Ti3Ga7 (space group C2/m) | DFT-r2SCAN | elastic constant (C11) 175 GPa | elastic constant (C12) 62.5 GPa | elastic constant (C13) 79.8 GPa | elastic constant (C22) 209 GPa | elastic constant (C23) 76.8 GPa | elastic constant (C33) 205 GPa
ordered Hf0.5Zr0.5Ir (space group Cmcm) | DFT-r2SCAN | resistivity times mean free path along worst axis 55.7 ×10⁻¹⁶ Ω m²
La2Cu3AuAl4 (space group P-4m2) | DFT-r2SCAN | states at Fermi level with spin-orbit coupling 0.63 per eV per atom
TlAgPdBr5 (space group C2/c) | r2SCAN+rVV10 | formation energy -0.49 eV/atom